compound & symmetry & case & theory & result \\
\hline
calcium tungstate & #88 & Rh_W defect, 25% Rh & PBEsol+SOC & net spin moment of the cell 1.002 μB; largest spin moment on one atom 0.396 μB; largest orbital moment on one atom, in size 0.045 μB \\
SrRh2Bi2 & P21/m & (010) surface, 7.1 Å film & PBEsol & work function 3.83 eV \\